* Bi2In2Ni3 (110) (C2/m), 11.9 Å film: r2SCAN density of states within about 0.2 eV of the Fermi level 0.542 states/eV per atom
* Sn4S3Se5 (Pm), sheet, 1 layer: PBE+D3(BJ) (remark: doubtful) mean electron effective mass 0.35 electron masses
* ScGa2N3 (P63mc), silicon-on-nitrogen substitution (next to 3 Ga and 1 Sc), 1 in 24: PBE calculated gap between filled and empty levels 0.000 eV
* Zn2Mg3O5 (C2/m): PBEsol (remark: doubtful) hole mass (harmonic mean over directions) 1.481 m_e
* K3CsCl2I2 (I4/mmm): PET-OMAD-S (machine-learned potential) volume 40 Å³ per atom
* Sb2As2P3I3, 2D sheet: PET-MAD-S 1.6 (machine-learned potential) formation energy 0.0 eV per atom
* Ga3SbAs2 (P3m1), neutral missing antimony atom, 24-atom cell: PBE mean outward shift of the defect site's first shell of neighbours -0.143 Å, largest shift of a host atom 0.628 Å
* alpha-Ge (111), 16.4 Å film, hydrogen-capped: MACE-MPA-0 (machine-learned potential) surface energy relative to the bulk and H2 molecules 0.289 J/m²
* Ba3HfTi2O9 (Pmm2), V substituting for Ti, 1 in 4: HSE06 (remark: doubtful) calculated widest gap near the Fermi level 2.644 eV
* IrWO4 (Cmmm): BLYP (remark: doubtful: it includes the strain energy of another functional's geometry) formation energy -1.5 eV per atom
* ReRu (P-3m1): PBEsol density of states within about 0.2 eV of the Fermi level 0.790 states/eV per atom, mean Fermi velocity 5.468 10⁵ m/s
* Al9Nb3Ti4 (P4/mmm), manganese-on-titanium substitution (site 2 of 3), 1 in 8: optB88-vdW (remark: doubtful: it includes the strain energy of another functional's geometry) substitution energy 0.5 eV
* alpha-CTa2 (P-3m1), (11-20) surface, 6.2 Å film: r2SCAN work function 3.6 eV
* MoWSi4 (C2/m): PBE density of states within about 0.2 eV of the Fermi level 0.088 states/eV per atom
* TiPbCl6 (R3), 2D sheet, 1 layer: PBE+D3(BJ) calculated smallest direct gap 2.009 eV
* InGaNSb (P3m1), (11-20) surface, 5.8 Å film: PET-OMat-S (machine-learned potential) surface energy 0.3 J/m²